Simulation summary

A Ga atom (bonded to 4 O; 3.15 Å from the defect) at an O vacancy with two H 3.9 and 4.1 Å away (charge 0; as two H on metals; the missing O was bonded to 3 Ga; the metals nearest to the vacant site are Ga at 2.1 Å, Ga at 2.1 Å, Ga at 2.8 Å, Ga at 2.9 Å and Ga at 2.9 Å) in amorphous InGaO_x (In/Ga = 1/5) was studied in HSE06 on r2SCAN geometries (remark: such values missed their lab check; a learned potential made the glass; includes a lasting rearrangement of the glass), where its gallium-71 quadrupolar coupling C_Q equals -17.6 MHz.